Pb2HgS2Te (I-4m2) by AK13 => harmonic average of the effective mass of holes over crystal directions 0.784 m₀
GaCsBr6 (P1) by HSEsol (remark: doubtful) => harmonic average of the effective mass of holes over crystal directions 1.791 m₀
wolframite-type magnesium tungstate (P2/c), -0.5% biaxial strain parallel to (001) by DFT-HSE06 (remark: doubtful) => harmonic average of the effective mass of holes over crystal directions 2.326 m₀
BiIrSe (P213), +0.8% [111] uniaxial strain by MS1 => harmonic average of the effective mass of holes over crystal directions 0.341 m₀
Sn2HfBaO6 (P4mm) by DFT-PBEsol (remark: doubtful) => harmonic average of the effective mass of holes over crystal directions 1.779 m₀
Ti3Ba4O10 (I4/mmm), at the lattice parameters of Ba4Ge3O10 by DFT-r2SCAN => harmonic average of the effective mass of holes over crystal directions 1.636 m₀
strontium peroxide (SrO2) (I4/mmm), at 12 GPa by MVS (remark: doubtful) => harmonic average of the effective mass of holes over crystal directions 2.184 m₀
CBr3F3Ge (C2/m), at 3 GPa by r2SCAN+D3(BJ) (remark: doubtful) => harmonic average of the effective mass of holes over crystal directions 1.551 m₀